DFT results

crystal; case; theory; remark; max. He depth relative to the highest host atom (positive below, negative above) [Å]; E_recoil,max (slab atoms) [eV]
initially clean Si(100)-p(2×2) buckled-dimer surface with F at a coverage of 13.5 × 10¹⁴ cm⁻²; one impact of a neutral 25 eV He atom, normal incidence, aimed 0.1 Å from the highest Si atom, on a line passing 1.30 Å from an F 0.8 Å above the top and 1.50 Å from an F 0.6 Å above the top, slab at 0 K; RPBE molecular dynamics; "not checked against measurements; the pseudopotentials make the closest collision's repulsion too low; one trajectory, not a mean"; -0.77; 6.93